{"formula": "YAgBi2", "sg": "P4/nmm", "xc": "r²SCAN+rVV10", "imaginary part of the interband dielectric function at 0.5 eV": 57, "imaginary part of the interband dielectric function at 0.75 eV": 24, "imaginary part of the interband dielectric function at 1 eV": 16, "imaginary part of the interband dielectric function at 1.25 eV": 17, "imaginary part of the interband dielectric function at 1.5 eV": 20, "imaginary part of the interband dielectric function at 2 eV": 21}